First-principles data

Task: estimate the HSE06 hybrid DFT result for O vacancy with added Cl near the amorphous HfO2/amorphous InGaZn4O7 interface (0.2 angstroms inside the HfO2 (amorphous) from interface 1) (remark: one site in one model; shallow levels aren't counted).
Answer: Fermi-level-independent charge state in the band gap of amorphous InGaZn4O7 1 e

Q: What does r2SCAN meta-GGA give for Sn substituting for Zn near the a-Al2O3/a-InGaZn4O7 interface (2.3 angstroms inside the InGaZn4O7 (amorphous) from interface 1) (remark: one site in one model; shallow levels aren't counted)?
A: The Fermi-level-independent charge state in the band gap of amorphous InGaZn4O7 is 2 e.